Calculations on a sheet of W2N3 [P63/mmc] (3 layers) with rVV10 yield a work function of 7.08 eV.